Computed values

With r²SCAN+rVV10, we obtain for ordered K0.5Na0.5SH (C2/m) an effective mass of electrons of 0.38 mₑ.

With r²SCAN+rVV10, we obtain for Rb2SBr6 (Fm-3m) an effective mass of electrons of 0.35 mₑ.

With r²SCAN+rVV10, we obtain for PtBr2Cl2 (Cmmm) an effective mass of electrons of 0.61 mₑ.

Calculations on LiBa2CuH6 (Fm-3m) with r²SCAN yield an effective mass of electrons of 0.50 mₑ.

Calculations on C14H12CdN4O5S2 (C2/c) with r²SCAN+rVV10 yield an effective mass of electrons of 15.00 mₑ.

Calculations on Na2SrBr4 (Imma) with r²SCAN+rVV10 yield an effective mass of electrons of 0.37 mₑ.

Calculations on Cs3PaTe8 (I-42m) with r²SCAN+rVV10 yield an effective mass of electrons of 9.30 mₑ.

With r²SCAN+rVV10, we obtain for ordered Hg0.5Cd0.5Te (Pnma) an effective mass of electrons of 0.16 mₑ.

With r²SCAN, we obtain for Li3Mn2USe6 (C2/m) an effective mass of electrons of 2.40 mₑ.

With r²SCAN, we obtain for La3GdO4Cl4 (Pmm2) an effective mass of electrons of 4.40 mₑ.

With r²SCAN, we obtain for Ra3Mo2O6N2 (R-3m) an effective mass of electrons of 1.40 mₑ.

With r²SCAN+U+rVV10, we obtain for KCdVBr6 (C2/c) an effective mass of electrons of 15.00 mₑ.

With r²SCAN, we obtain for Ca2ZnAs2 (Ibam) an effective mass of electrons of 0.50 mₑ.

Calculations on TlV4O8 (Cm) with r²SCAN+U yield an effective mass of electrons of 5.30 mₑ.

With r²SCAN, we obtain for BaNd2MnS5 (I4/mcm) an effective mass of electrons of 0.53 mₑ.

Calculations on Cu2SnI4 (C2/m) with r²SCAN+rVV10 yield an effective mass of electrons of 0.49 mₑ.